Calculations on Ba3Sc2ZrSO8 (C2/m) with DFT (PBEsol) yield a polycrystalline transverse sound velocity of 3.287 km/s and a Θ_D (elastic) of 439.7 K.
With hybrid DFT (HSE06), we obtain for PbLaO2F (P21/m) a polycrystalline transverse sound velocity of 1.790 km/s and a Θ_D (elastic) of 218.7 K.